Formula & Space group & Case & Method & Result \\
\hline
hexagonal Fe$_2$Ge & No. 194 & - & hybrid DFT (HSE06) & electronic density of states near the Fermi level (within about 0.2 eV) 0.421 states/eV per atom; degree of spin polarisation around E$_F$ -44.35 %; maximum spin magnetic moment on a single atom 3.142 Bohr magnetons \\
trigonal Ag$_2$Zn$_3$ & No. 164 & - & DFT (r2SCAN) & electronic density of states near the Fermi level (within about 0.2 eV) 0.337 states/eV per atom \\
InB4P5 & R3m & - & HISS & electronic density of states near the Fermi level (within about 0.2 eV) 0.092 states/eV per atom \\
2H-TaS$_2$ & - & - & BEEF-vdW & electronic density of states near the Fermi level (within about 0.2 eV) 0.812 states/eV per atom \\
monoclinic AgMgBi & No. 12 & - & DFT (r2SCAN) & electronic density of states near the Fermi level (within about 0.2 eV) 0.081 states/eV per atom \\
Zn2SbTe & P-6m2 & - & r²SCAN+SOC & electronic density of states near the Fermi level (within about 0.2 eV) 0.345 states/eV per atom \\
Ti4PdInC2 & P-6m2 & - & hybrid DFT (HSE06) & electronic density of states near the Fermi level (within about 0.2 eV) 0.515 states/eV per atom \\
monoclinic HfTeSe & No. 12 & - & DFT (LDA) & electronic density of states near the Fermi level (within about 0.2 eV) 0.128 states/eV per atom \\
orthorhombic LaLuNiCu & No. 38 & - & DFT (r2SCAN) & electronic density of states near the Fermi level (within about 0.2 eV) 0.732 states/eV per atom; average Fermi velocity 3.481 10⁵ m/s; orientationally averaged unscreened plasma frequency 3.831 eV; bulk resistivity × MFP, directional mean 13.87 10⁻¹⁶ Ω m² \\
ZrNi2Cd3 & P6/mmm & - & DFT (LDA) & electronic density of states near the Fermi level (within about 0.2 eV) 0.762 states/eV per atom \\
tetragonal Sc$_2$RuIn & No. 123 & under an applied pressure of 4.5 GPa & hybrid DFT (HSE06) & electronic density of states near the Fermi level (within about 0.2 eV) 0.226 states/eV per atom; average Fermi velocity 7.587 10⁵ m/s \\
rhombohedral CoPt$_2$NiSi$_2$ & No. 160 & - & optB88-vdW & electronic density of states near the Fermi level (within about 0.2 eV) 0.360 states/eV per atom \\